DFT results

| Compound | Symmetry | Case | Theory | Remark | Result | expt. |
|---|---|---|---|---|---|---|
| PbMn2O6 | P-31m | Al substituting for Mn, 1 in 6 | rev-vdW-DF2 | not the ground state | electronic density of states near the Fermi level (within about 0.4 eV) 0.303 states/eV per atom; spin polarisation in the vicinity of the Fermi level 78.91 %; total magnetization of the cell 13.86 μ_B; maximum atom-resolved spin moment 2.476 μ_B | - |
| Hf₄AlP(100) surface | I422, #97 | 13.1 Å slab | DFT (r2SCAN) | - | calculated electronic band gap 0.00 eV | - |
| V₆RuCo | Pm-3, #200 | Ni(Co), sublattice concentration 1/4 | MS-PBEl | - | electronic density of states near the Fermi level (within about 0.4 eV) 0.872 states/eV per atom | - |
| Zr2Zn3Al3 | Pmmm | - | DFT (r2SCAN) | - | V/N 16.6 Å³/atom | - |
| EuPdP | P6₃/mmc, #194 | - | SCAN+rVV10 | - | electronic density of states near the Fermi level (within about 0.4 eV) 2.224 states/eV per atom; spin polarisation in the vicinity of the Fermi level 88.13 %; maximum atom-resolved spin moment 6.486 μ_B | - |
| In₃Se₄(110) surface | C2/m, #12 | 11.4 Å slab | HSE03 | doubtful: it includes the strain energy of another functional's geometry | surface formation energy 0.16 J m⁻² | - |
| AgIBr2 | C2/m | - | DFT (r2SCAN) | - | shortest interatomic distance 2.740 angstrom | - |
| ScAu₅ | - | (010) film, t ≈ 8 Å, outermost Au atoms replaced with Pt | hybrid DFT (HSE06) | - | electronic density of states near the Fermi level (within about 0.2 eV) 0.249 states/eV per atom | - |
| Sc₃RuAg₂ | P4/mmm, #123 | v(Sc) (q = 0) (14-fold site), relative to the pure elements, supercell of 24 atoms | PET-MAD-S 1.6 (machine-learned potential) | - | defect formation enthalpy ΔHf 1.86 eV | - |
| ZrPtSi(10-10) surface | P-62m, #189 | 9.5 Å slab | DFT (r2SCAN) | - | surface formation energy 2.11 J m⁻² | - |
| Rb₂TiBr₄I₂(001) surface | C2/m, #12 | 12.4 Å slab | DFT (LDA) | - | E_vac − E_CBM 4.85 eV | - |
| cinnabar (mercuric sulfide) | P3₂21, #154 | Cr(Hg), sublattice concentration 1/12 | rVV10 | - | calculated occupied-unoccupied gap 0.000 eV | - |
| CoPdNi₂Si₄ | Pm, #6 | Pt(Ni) (6-fold site), 25% Pt doping | DFT-PBEsol | - | electronic density of states near the Fermi level (within about 0.4 eV) 0.285 states/eV per atom | - |
| W₃VS₇Se | P3m1, #156 | Te(Se), sublattice concentration 1/4 | DFT (LDA) | - | electronic density of states near the Fermi level (within about 0.4 eV) 0.252 states/eV per atom; total magnetization of the cell 0.036 μ_B; maximum atom-resolved spin moment 0.008 μ_B | - |
| Y2MoWAs6 | Pm | - | DFT (r2SCAN) | - | mixing energy relative to YWAs₃ and YMoAs₃ in the P21/m structure 0.192 meV per atom | - |
| BaAg₂Ge₂ | I4/mmm, #139 | - | DFT-PBEsol | - | electronic density of states near the Fermi level (within about 0.2 eV) 0.355 states/eV per atom | - |
| Cu₅Al(10-10) surface | P-62m, #189 | 7.6 Å slab | DFT (r2SCAN) | - | calculated electronic band gap 0.00 eV | - |
| O1-nickel(IV) oxide | - | Br(O), 8.33% Br doping | r²SCAN+D3(BJ) | - | a 2.814 angstrom; cell parameter along the c axis 4.789 angstrom; avg. dopant–NN distance (3 neighbors) 2.441 angstrom; relative change in volume per atom 12.73 % | - |
| SnSiGe₂ | Pmc2₁, #26 | Al(Sn) (site 2 of 2), sublattice concentration 1/8 | r²SCAN+rVV10 | doubtful | energy of substitution -0.15 eV | - |
| Ni₈Cu | I4/mmm, #139 | Cu(Ni) (q = 0) (next to 1 Cu and 11 Ni), calculated in a cell of 27 atoms | r²SCAN+rVV10 | - | electronic density of states near the Fermi level (within about 0.4 eV) 1.127 states/eV per atom; spin polarisation in the vicinity of the Fermi level -73.36 %; total magnetization of the cell 16.42 μ_B; maximum atom-resolved spin moment 0.771 μ_B | - |
| indium(III) antimonide | - | Li(In), sublattice concentration 1/16 | DFT (r2SCAN) | - | calculated width of the largest electronic gap close to EF 0.314 eV; calculated occupied-unoccupied gap 0.000 eV | undoped InSb (cubic, F-43m): band gap = 0.18 eV (300 K) |
| half-Heusler HfPtPb(110) surface | - | 11.3 Å slab | DFT (r2SCAN) | - | nearest-neighbor distance averaged over all atoms 2.736 angstrom; separation of the film's two opposite outermost atomic planes 9.931 angstrom; shortest interatomic distance 2.595 angstrom | - |
| YI3 | - | neutral Y vacancy in a sheet, 32-atom cell | DFT (LDA) | doubtful | E_vac − EF 6.07 eV | - |
| AuTlBr4 | C2/m | sheet, 2 layers | DFT (r2SCAN) | - | E_vac − E_CBM 5.82 eV | - |
| NbMoSe₂Te₂ | Cm, #8 | - | DFT (LDA) | - | electronic density of states near the Fermi level (within about 0.2 eV) 0.693 states/eV per atom | - |
| marrite (AgPbAsS₃) | - | (001) face, 7.3 Å slab | HISS+SOC | - | E_vac − E_VBM 5.87 eV | - |
| Ta2WMoS8 | P3m1 | neutral W-on-Ta antisite (site 1 of 2), 48-atom cell | r²SCAN+D3(BJ) | - | electronic density of states near the Fermi level (within about 0.4 eV) 0.288 states/eV per atom | - |
| Cs₂SrMnBr₆ | P-3m1, #164 | v(Br) (q = 0), calculated in a cell of 30 atoms | r²SCAN+rVV10 | doubtful: the run may have ended in a false, metastable or unconverged electronic or spin state | calculated width of the largest electronic gap close to EF 2.478 eV; calculated occupied-unoccupied gap 0.000 eV | - |
| Y₂BiTe(11-20) surface | R-3m, #166 | 8.7 Å slab | hybrid DFT (HSE06) | - | E_vac − EF 3.33 eV | - |
| Ca₂Nb₃O₈ | C2/m, #12 | v(O) (q = 0) (next to 2 Nb), calculated in a cell of 26 atoms | r²SCAN+rVV10 | - | electronic density of states near the Fermi level (within about 0.4 eV) 0.215 states/eV per atom | - |
| Mg2Cu3P | P63/mmc | - | DFT-PBEsol | - | bulk elastic modulus 107 GPa | - |
| Ta₂Nb₂CN(11-20) surface | P3m1, #156 | 4.7 Å slab | r²SCAN+rVV10 | doubtful | electronic density of states near the Fermi level (within about 0.2 eV) 0.697 states/eV per atom | - |